Simulation summary

| compound | symmetry | theory | quadrupole coupling size (K) [MHz] | highest NQR line (K) [MHz] |
|---|---|---|---|---|
| RbKGa2F8 | I-4 | r2SCAN | 0.342 | 0.171 |